First-principles data

When a Zn atom (bonded to 4 O; 3.12 Å from the defect) at an O vacancy holding two H (charge 0; as two H on metals; the missing O was bonded to 1 In, 1 Ga and 2 Zn; nearest metals Ga at 1.9 Å, Zn at 2.1 Å, Zn at 3.1 Å, In at 3.3 Å and In at 3.4 Å) in amorphous phase of InGaZnO4 (270 K/ps quench) is calculated with DFT (r2SCAN) (remark: not checked against measurements; a learned potential made the glass; includes a lasting rearrangement of the glass; with the core hole its sign may differ), the initial-state Zn 1s binding-energy shift (relative to its element's mean in the defect-free film) is -0.01 eV and the initial-state Zn 1s binding-energy shift (relative to the same atom without the defect) is -0.23 eV.